Calculated properties

gas-phase abstraction Mo(PhMe)2 + OH → Mo(cyclo[C(CH2)CHCHCHCHCH])(PhMe) + H2O
functional: r2SCAN-D4//ωB97X-D3(BJ)
remark: the same calculation in ωB97M-V missed its lab check on transition metals' reaction enthalpies
Δ<sub>r</sub>H(298 K): -129.2 kJ mol⁻¹

Si<sub>3</sub>N<sub>4</sub>/GaN stack with interfaces on the polar GaN faces, N atom (bonded to 3 Si at 1.74 to 1.87 Å; 3.5 Å from the defect's centre; 3.7 Å into the amorphous Si3N4 from the interface at the Ga face (0001) of GaN) at an N vacancy (charge -1; 5.3 Å into the amorphous Si3N4 from the interface at the N face (000-1) of GaN) in a stack
functional: HSE06 hybrid DFT
remark: one small model of the interface
ground-state N partial charge from intrinsic atomic orbitals: -1.09 e

gaseous Fe(iPr-amd)2, name: bis(N,N'-diisopropylacetamidinato)iron
functional: r2SCAN-D4//ωB97X-D3(BJ)
remark: not checked against measurements
ionization energy without geometry relaxation: 5.65 eV
IE_ad: 5.45 eV

Mg-Ti co-doped wurtzite AlN with 8.33% Mg and 8.33% Ti on the cation sites, -1% biaxially strained (0001) film, disorder represented by a single Al<sub>40</sub>Mg<sub>4</sub>Ti<sub>4</sub>N<sub>48</sub> SQS, concerted polarization flip through the flat-layered hexagonal structure
functional: HSE06 on r2SCAN+rVV10 geometries
remark: not checked against measurements
energy barrier for polarization reversal: 391.3 meV per formula unit

CHCCHCHC adsorbed on Al-terminated Ni2Al3(10-11)
functional: rev-vdW-DF2
remark: this method missed its lab check
formation energy with CH<sub>4</sub>(g) and H<sub>2</sub>(g) as reference states: 5.26 eV

monoclinic HfO2 (space group P21/c), Al on Hf's site next to Al on Hf's site, net spin 1 μB at charge +1 and 0 μB at charge 0
functional: HSE06 hybrid DFT
remark: the same atoms are lower as another defect; from an extrapolated curve; such values missed their lab check
Franck–Condon energy E<sub>FC</sub> in final charge state +1, from the ground-state geometry of initial charge state 0: 1.29 eV
Huang–Rhys factor for lattice relaxation after the charge-state change 0 → +1, evaluated in charge state +1: 39

amorphous In-Ga-Zn oxide (In:Ga:Zn = 10:1:1), Ga atom (neighbours O at 1.82, 1.85 and 1.91 Å; H at 1.63 Å; nearest metal In at 3.09 Å; 1.63 Å from the defect) at an O vacancy holding one H (charge +1; as H on metal; the missing O was bonded to 2 In and 1 Ga; nearest metals Ga at 2.0 Å, In at 2.3 Å, In at 2.7 Å, Zn at 3.7 Å and Ga at 3.8 Å)
functional: r2SCAN ΔSCF
remark: not checked against measurements; a learned potential made the glass; without the cell's charged background, about 0.2 eV higher per unit of positive charge
gallium 2p core-level binding energy minus its mean value in the film without defects: 0.70 eV

wurtzite GaN, (Sn<sub>Ga</sub> + V<sub>Ga</sub>) complex, charge +1, spin 3/2, about Cs symmetry, nucleus: Ga with 4 N at 1.93 to 1.94 Å, 1.94 Å from the atom with the most spin, mean of 2 alike
functional: r2SCAN on HSE06 geometries
remark: the ground state is unsure
⁶⁹Ga quadrupolar coupling constant C<sub>Q</sub>: 8.92 MHz
N↑ − N↓ in the atom's Voronoi cell: -0.003 electrons

amorphous In-Ga-Zn-O (In:Ga:Zn = 1:3:6), O atom (bonded to 1 In and 3 Zn; 3.83 Å from the defect) at interstitial H (charge +1; as a hydroxyl; nearest metals Zn at 2.3 Å, Zn at 2.4 Å, Ga at 2.5 Å, Zn at 2.6 Å and Ga at 2.7 Å)
functional: r2SCAN meta-GGA
remark: not checked against measurements; a learned potential made the glass; without the cell's charged background, about 0.2 eV higher per unit of positive charge; with the core hole its sign may differ
initial-state O 1s binding energy relative to the average for oxygen in the defect-free film: 0.28 eV
defect-induced initial-state shift in the O 1s binding energy of the same atom: 0.13 eV

gaseous VO(OH)2, name: dihydroxooxovanadium
functional: G0W0@ωB97X-D3(BJ)//ωB97X-D3(BJ)
remark: not checked against measurements
IE of occupied level 7, numbered from the top with degenerate levels merged: 13.1 eV
IE of occupied level 8, numbered from the top with degenerate levels merged: 13.8 eV
IE of occupied level 9, numbered from the top with degenerate levels merged: 17.3 eV
IE of occupied level 10, numbered from the top with degenerate levels merged: 28.1 eV
IE of occupied level 11, numbered from the top with degenerate levels merged: 30.8 eV

6-cation-layer free-standing (10-10) slab of hexagonal wurtzite AlN (P63mc), p(3×2), clean surfaces, 1 Lu on Al sites per 92 Å², dopants in the top cation layer
functional: r2SCAN on r2SCAN+rVV10 geometries
remark: not checked against measurements
solution energy (taking up rock-salt LuN and giving off wurtzite AlN): 0.050 eV per Lu
E<sub>vac</sub> offset change vs. undoped film (dopant-side face − far face): -0.73 eV

gaseous HfCl, name: hafnium monochloride
functional: binary-encounter-Bethe (BEB) theory on Hartree-Fock orbitals with an ωB97M-V threshold
remark: not checked against measurements; its ionization threshold is unsure
electron-impact total ionization cross section (TICS) at 8 eV: 0.393 Å²
electron-impact total ionization cross section (TICS) at 10 eV: 1.57 Å²
electron-impact total ionization cross section (TICS) at 12 eV: 2.54 Å²
electron-impact total ionization cross section (TICS) at 15 eV: 4.07 Å²

reaction Al(CH3CH(CH2)CH3)3* → Al(CH3CH(CH2)CH3)2* + CH3CH(CH2)CH3* on Al-terminated θ-CuAl2(001)
functional: harmonic transition-state theory on optB88-vdW//rev-vdW-DF2
remark: the same calculation in rev-vdW-DF2 missed its lab check on barriers; no saddle, as the path falls straight to the products
lg(k<sub>fwd</sub>/s⁻¹) at 200 °C: 8.6
lg(k<sub>fwd</sub>/s⁻¹) at 300 °C: 9.2
lg(k<sub>fwd</sub>/s⁻¹) at 400 °C: 9.6
common logarithm of the rate constant of the back reaction in s⁻¹ per site, at 300 °C and unit coverages: 5.8

B adatom on Mo(100)
functional: transition-state theory on r2SCAN+rVV10
remark: this method missed its lab check on barriers; the slab's magnetism may be an artefact; the prefactor is assumed, and may be tenfold off
hopping rate per path in the easiest direction at 25 °C: 1.8e-18 s⁻¹
hopping rate per path in the easiest direction at 100 °C: 3.1e-12 s⁻¹
hopping rate per path in the easiest direction at 250 °C: 4.3e-05 s⁻¹
hopping rate per path in the easiest direction at 400 °C: 0.42 s⁻¹

cleavage of hydrogen from surface-bound AlH(CH<sub>3</sub>)<sub>2</sub>Cl, with Al(CH<sub>3</sub>)<sub>2</sub>Cl and H both staying adsorbed, on NiAl(100) terminated by aluminum
functional: harmonic transition-state theory on rev-vdW-DF2
remark: this method missed its lab check on barriers
common logarithm of the rate constant of the back reaction in s⁻¹ per site, at 300 °C and unit coverages: 5.8

self-standing graphene sheet, one impact of a neutral 50 eV Ar atom, at normal incidence, lateral offsets 0.76 Å and 0.86 Å from two C atoms at the top, surface at 0 K, at F<sub>max</sub> on the projectile
functional: RPBE on r2SCAN geometries
remark: not checked against measurements; one trajectory, not a mean
potential energy V (zero for the slab at rest with the projectile far away): 22.61 eV

aqueous conversion of [Fe(C4H4O6)(OH)(H2O)4]⁻ (octahedral, quintet, ligand bound by 1 carboxyl O, protonated at alcohol O ×2) to [Fe(C4H4O6)(OH)(H2O)2]⁻ (octahedral, quintet, ligand bound by 2 alcohol OH and 1 carboxyl O, protonated at coordinated alcohol O ×2), balanced by liquid water; ligand, in any protonation state: L-tartrate
functional: ωB97M-V/SMD//B3LYP-D4 with 12 explicit outer waters and a learned potential's vibrations
remark: not checked against measurements; unsure by about 10 kJ/mol
standard Gibbs free energy change at 25 °C: 9.0 kJ mol⁻¹

S3 Se1 Zn4 (space group No. 215), point defect Ge<sub>S</sub>, alloy with ordered site occupancies
functional: DD-RSH-CAM
ε(-1/-2) − E<sub>v</sub>: 3.06 eV
E<sub>c</sub> − ε(-1/-2): 0.65 eV

clean TiN(100) surface, Cl atom (bonded to W) of intact adsorbed WCl5, adsorption density 0.86 nm⁻²
functional: r2SCAN ΔSCF on r2SCAN+rVV10 geometries
remark: not checked against measurements; a charge-transfer final state, so the main line may lie higher; may include a change of magnetic state
Cl 2p3/2 binding energy shift relative to Cl bonded to H in gas-phase HCl (work function of the adsorbate-free surface added): -7.01 eV
electronic relaxation part of the work-function-corrected chlorine 2p3/2 XPS shift vs. Cl attached to H in HCl vapour (Φ of the adsorbate-free surface added): -3.65 eV

amorphous In-Ga-Zn-O (In:Ga:Zn = 2:1:1), O atom (neighbours Ga at 1.88 Å (which has 4 O), Ga at 2.01 Å (4 O), Zn at 2.07 Å (4 O), In at 2.24 Å (5 O); 2.52 Å from the defect) at an O vacancy (charge +2; the missing O was bonded to 2 Ga and 1 Zn; nearest metals Ga at 1.8 Å, Zn at 1.9 Å, Ga at 2.7 Å, Ga at 2.7 Å and Ga at 3.4 Å)
functional: HSE06 ΔSCF on r2SCAN geometries
remark: not checked against measurements; a learned potential made the glass; without the cell's charged background, about 0.2 eV higher per unit of positive charge
oxygen 1s core-level binding energy minus its mean value in the film without defects: 1.12 eV

3C-GaP, point defect Mn<sub>Ga</sub>, charge 0, spin 2, about C3v symmetry, nucleus: Ga with 4 P at 2.33 to 2.36 Å, 3.9 Å from the atom with the most spin, mean of 6 alike
functional: PBEsol on HSE06 geometries
N↑ − N↓ in the atom's Voronoi cell: 0.018 electrons

bare Cu(111), Ga atom (in BrGa; bonded to Br, and to 3 Cu of the surface) of reacted GaBr3 (split into BrGa (on Cu) and 2 × Br (on Cu)), coverage 1.14 per nm²
functional: r2SCAN on r2SCAN+rVV10 geometries
remark: other products may be lower
ground-state partial charge on Ga from Bader analysis: 0.65 e
Bader charge on core-ionised Ga, counting the hole's positive charge: 0.52 e
core-hole-induced increase in the adsorbate's Bader electron count (overestimates CT): 1.09

bare cubic TaN(100), distorted, surface Ta atom (bonded to 4 N, and to Se of the adsorbate; 0.6 Å below the adsorbate-free surface's top heavy atom) beside reacted H2Se (split into HSe (on Ta) and H (on N)), coverage 0.65 per nm²
functional: r2SCAN ΔSCF on r2SCAN+rVV10 geometries
remark: its lab check passed, but had no case like this; the thin slab distorts; the surface is metastable, as it has a lower form; the slab is probably too thin, so it may be 0.4 eV off; its calibration, in a metal, may not carry over; other products may be lower
E<sub>B</sub>(Ta 4f7/2) (E<sub>F</sub> = 0, calibrated to one experimental line): 23.45 eV

amorphous form of Ga<sub>2</sub>O<sub>3</sub>, O atom (neighbours Ga at 1.85 Å (which has 4 O), Ga at 1.92 Å (5 O), Ga at 1.95 Å (5 O)), quenched structure 8, no defects, broadening of 1 eV, energy axis shifted so the ZnO peak matches experiment
functional: LAK with a full core hole on r2SCAN geometries
remark: not checked against measurements; a learned potential made the glass
X-ray absorption cross-section σ at O K-edge peak 1 of 3: 1.20 Mb
O K-edge absorption cross section at the 2nd of 3 peaks: 0.63 Mb
O K-edge XAS peak height (absolute cross section, 3rd of 3 peaks): 0.65 Mb